Simulation summary

α-cristobalite SiO₂(101) slab bearing 4.9 single silanols (≡Si-OH) per square nanometer of surface, loss peak (mostly the O-H stretch of OH bonded to Hf; the higher in wavenumber of 2 such) in the infrared difference spectrum (after less before, reacting groups only, field normal to the surface, 20 cm-1 line width) of the step Hf-O-H* + HfCl4 → Hf-O-HfCl3* + HCl (earlier: HfCl4 binds at O-H and loses Cl as HCl, then H2O replaces the grafted group's Cl with OH, releasing HCl (three times)), in-plane cell area of 1.6 nm²; r2SCAN+rVV10 (remark: such values missed their lab check in r2SCAN+rVV10; the product may have lower forms); harmonic vibrational frequency 3928 cm⁻¹
clean Si(001)-2×1, gain peak (mostly the symmetric Si-H stretch of SiH2 bonded to two Ge) in the infrared difference spectrum (after less before, reacting groups only, field normal to the surface, 20 cm-1 line width) of the step SiH2(g) → SiH2* (at neighbouring atoms of two dimers in one row (bare Ge and bare Ge)), 2.4 nm² cell; r2SCAN+rVV10 (remark: the product may have lower forms); harmonic vibrational frequency 2154 cm⁻¹
β-Si₃N₄(0001) (NH₂: 6.0 nm⁻², NH: 6.0 nm⁻²), band of the antisymmetric N-C stretch of CH3 bonded to N (mixed with the skeletal bend at Si bonded to two C and two N; rock of CH3 bonded to N; one mode per cell) at the reacting site after the step N-H* + SiMe3(NMe2) → N-SiMe2(NMe2)* + CH4, in-plane cell area of 1.5 nm²; PBEsol (remark: such values missed their lab check in r2SCAN+rVV10; the product may have lower forms); harmonic vibrational frequency 1192 cm⁻¹